{"formula": "CuV3O8", "sg": "Cm", "xc": "DFT (r2SCAN)", "hydrostatic bulk modulus [GPa]": 54.2}
{"formula": "LaNiRhSbAs", "sg": "P4/nmm", "xc": "DFT (r2SCAN)", "hydrostatic bulk modulus [GPa]": 118}
{"formula": "GeSb4S7", "sg": "P-3m1", "xc": "r2SCAN+rVV10", "hydrostatic bulk modulus [GPa]": 34.1}
{"formula": "CaSn2S5", "sg": "Pmmn", "xc": "r2SCAN+rVV10", "hydrostatic bulk modulus [GPa]": 18.3}
{"formula": "HfZrAu4", "sg": "P4/mmm", "xc": "DFT (r2SCAN)", "hydrostatic bulk modulus [GPa]": 161}
{"formula": "Mg4TiPt5", "sg": "P4/mmm", "xc": "DFT (r2SCAN)", "hydrostatic bulk modulus [GPa]": 143}
{"formula": "NaTbO2", "sg": "I41/amd", "xc": "DFT (r2SCAN)", "hydrostatic bulk modulus [GPa]": 96.0}
{"formula": "MgHfZrZn", "sg": "P4mm", "xc": "DFT (r2SCAN)", "hydrostatic bulk modulus [GPa]": 79.6}